DFT results

Compound; Space group; Case; Theory; Remark; Result
gas-phase dissociative electron attachment e⁻ + InMeCl → InCl + CH3⁻; -; -; B2GP-PLYP-D3(BJ)//ωB97X-D3(BJ); not checked against measurements; thermochemical threshold Eth(0 K) 0.53 eV
zinc-blende GaP; F-43m; Zn on Ga's site next to interstitial H, charge 0, C3v symmetry; HSE06 at r²SCAN's lattice; -; H–P bond length at the defect (64-site supercell, single k-point) 1.403 Å
gas-phase ion-pair dissociation e⁻ + ZrF₃Cl → ZrF₂Cl⁺ + F⁻ + e⁻; -; -; ωB97M-V//ωB97X-D3(BJ); not checked against measurements; thermochemical threshold Eth(0 K) 11.20 eV
gas-phase ion-pair dissociation e⁻ + RuBr(CO)₃ → Ru(CO)₃⁺ + Br⁻ + e⁻; -; -; B2GP-PLYP-D3(BJ)//ωB97X-D3(BJ); not checked against measurements; thermochemical threshold Eth(0 K) 7.36 eV
gas-phase reaction Mo(OMe)6 → Mo(OMe)5 + OMe; -; -; r²SCAN-D4//PBE0-D3(BJ); not checked against measurements; bond dissociation enthalpy at 298 K 251.1 kJ/mol
free-standing HfO₂ slab (parent phase: non-polar orthorhombic Pbcn, orientation: (100), cation layers: 6); -; 1 adsorbed H₂O per face per 30 Å² surface unit cell, indices based on a 4.9 × 5.7 × 5.2 Å unit cell; r²SCAN+rVV10; not checked against measurements; "Δd_1,2/d_bulk (cation layers counted from the surface, average of both surfaces) 0.2 %; Δd_2,3/d_bulk (cation layers counted from the surface, average of both surfaces) -0.1 %; Δd_3,4/d_bulk (cation layers counted from the surface, average of both surfaces) -0.2 %"
gas-phase dissociative ionization e⁻ + Al(SiMe3)Cl2 → AlCl2⁺ + SiMe3 + 2 e⁻; -; -; ωB97M-V//ωB97X-D3(BJ); not checked against measurements; thermochemical threshold Eth(0 K) 10.91 eV
acac(ads) + CH₃CH₂OH(ads) → Hacac(ads) + CH₃CH₂O(ads) on Ni(111); -; Hacac: acetylacetone (enol), acac: acetylacetonate; optB88-vdW//rev-vdW-DF2; not checked against measurements; energy change of the surface reaction, each species adsorbed on its own -0.16 eV